First-principles data

Task: estimate the rev-vdW-DF2 result for the fragmentation of surface-bound AlCp(CH<sub>3</sub>CH(CH<sub>2</sub>)CH<sub>3</sub>)2 into Al(CH<sub>3</sub>CH(CH<sub>2</sub>)CH<sub>3</sub>)2 and cyclopentadienyl adsorbates on the aluminum/rhodium-terminated (110) facet of RhAl (remark: this method missed its lab check; no saddle was found on the path).
Answer: energy of the proposed path's top above the adsorbed reactant 0.00 eV and energy of the proposed path's top relative to the gas-phase reactant -2.57 eV

Q: What does r2SCAN+rVV10 give for a lone Mo ad-atom directly on RuO<sub>2</sub>(110), with no layer in between (non-reacted adsorption configuration) (remark: this method missed its lab check; rests on an intact structure that is metastable against reacting with the surface; the slab's magnetism may be an artefact)?
A: The binding energy against the free atom (positive if bound) is 4.29 eV.

Q: What does HSE06 give for Sb_Sn defect in a free-standing SnO monolayer (remark: a lower bound, as the guest's own compounds aren't counted; not checked against measurements)?
A: The formation energy when neutral (Sn-rich, with Sb from solid Sb) is 1.75 eV and the formation energy when neutral (O-rich, with Sb from solid Sb) is -0.60 eV.

Q: What does detailed balance with unit sticking on RPBE//rev-vdW-DF2 give for HCHO adsorbed on Si-terminated ZrSi2(021) (axes c < a < b) (remark: the same calculation in rev-vdW-DF2 missed its lab check on binding energies)?
A: The log10 of the desorption rate constant in s⁻¹ (200 °C) is 4.7, the log10 of the desorption rate constant in s⁻¹ (300 °C) is 6.8 and the log10 of the desorption rate constant in s⁻¹ (400 °C) is 8.3.

Q: What does r2SCAN-D4//ωB97X-D3(BJ) give for the gas-phase dissociative electron attachment e⁻ + SiEt(NMe2)2 → SiEt(NMe2)⁻ + NMe2 (remark: not checked against measurements)?
A: The thermochemical threshold energy at 0 K is 2.17 eV.

Q: What does PBE0-D3(BJ)/SMD//B3LYP-D4 with no outer waters give for the aqueous conversion of [Cu(H2PO4)(H2O)3] (roughly tetrahedral, singlet, ligand bound by 1 phosphoryl O, protonated at phosphoryl O ×2) to [Cu(H2PO4)(H2O)] (linear, singlet, ligand bound by 1 phosphoryl O, protonated at phosphoryl O ×2) (balanced by liquid water; ligand, in any protonation state: phosphate) (remark: not checked against measurements)?
A: The standard Gibbs energy change at 25 °C is -14.5 kJ/mol.

Task: estimate the HSE06 ΔSCF result for an In atom (bonded to 5 O at 2.06 to 2.28 Å; 1.6 Å into the amorphous InGaZn4O7 from the interface) in a stack of a-HfO<sub>2</sub>/a-InGaZn<sub>4</sub>O<sub>7</sub> stack (remark: atoms' shifts narrowly missed their lab check; one small model of the interface).
Answer: core-level In 3d binding-energy shift (relative to the mean line inside the amorphous InGaZn4O7) -0.28 eV

Q: What does r²SCAN give for Si<sub>i</sub> in tetragonal Ti<sub>2</sub>CN in I4<sub>1</sub>/amd (alloy with an ordered atomic arrangement)?
A: The Bader charge of Si is 2.81 e, the magnetic moment of Si is 0.0 μB, the relaxation volume is 18.7 Å³, the shortest Si-N distance is 1.75 Å, the shortest Si-C distance is 1.81 Å and the shortest Si-Ti distance is 2.26 Å.

Task: estimate the r2SCAN+rVV10 result for the reaction Si-O + HBr → Si-Br + H-O of one molecule with one Si-O bond in porous low-k organosilicate glass (SiCOH) with two methyl groups per three Si atoms (simulated as Si<sub>27</sub>C<sub>18</sub>O<sub>45</sub>H<sub>54</sub>) (at the TS for a typical Si–O bond with length 1.62 Å and Si–O–Si angle 141°, attacked Si having 3 O and 1 C neighbors, leaving O having 2 Si) (remark: the glass is a bond-switching model).
Answer: distance from the attacked Si to the leaving O 1.93 Å, distance from the attacked Si to the molecule's Br 2.55 Å, distance from the molecule's Br to the transferred H 2.07 Å and distance from the leaving O to the transferred H 0.99 Å

Q: What does r2SCAN ΔSCF on r2SCAN+rVV10 geometries give for an O atom (bonded to 2 Si of the surface; accepting an H bond from O) of reacted H2O2 (split into O (on Si) and H2O (with no bond to the surface)) on Si(100)-(2×1):H with H–Si–Si–H dimers (areal coverage of 0.85 per square nanometer) (remark: not checked against measurements; other products may be lower)?
A: The core-level O 1s binding-energy shift (relative to O bonded to H and O in gaseous H2O2) is -4.69 eV, the initial-state part of the O 1s shift (relative to O bonded to H and O in gaseous H2O2) is -1.12 eV and the final-state (screening) part of the O 1s shift (relative to O bonded to H and O in gaseous H2O2) is -3.57 eV.

Task: estimate the r2SCAN+rVV10//PBE0-D3(BJ) result for the gas-phase reaction (CH3)2NNH2 → N(CH3)2 + NH2 (remark: not checked against measurements).
Answer: reaction enthalpy at 298 K 228.5 kJ/mol

Q: What does ωB97X-D3(BJ) give for gaseous GeI3⁻ (singlet, anion of: triiodogermyl radical)?
A: The harmonic wavenumber (mode 1 of 6 in ascending order) is 58 cm-1, the harmonic wavenumber (mode 2 of 6 in ascending order) is 59 cm-1, the harmonic wavenumber (mode 3 of 6 in ascending order) is 80 cm-1, the harmonic wavenumber (mode 4 of 6 in ascending order) is 204 cm-1, the harmonic wavenumber (mode 5 of 6 in ascending order) is 204 cm-1 and the harmonic wavenumber (mode 6 of 6 in ascending order) is 217 cm-1.